Calculated properties

harmonic transition-state theory on r²SCAN+rVV10//rev-vdW-DF2 gives the reaction Rh(acac)(cod)* → Rh(CH3C(O)CHC(CH2)O)(cod)* + H* on Rh(111) precovered with 5.7 CO per nm² (1.57 nm² cell, acac: acetylacetonate, cod: 1,5-cyclooctadiene) (remark: the same calculation in rev-vdW-DF2 missed its lab check on clean surfaces' barriers; any barrier to entering the layer is left out; the slab's lower magnetic state isn't used; may be too fast, as any rise to the separated fragments isn't counted) a log10 of the reaction probability per collision from the gas (300 °C, if the layer doesn't block it) of 0.0.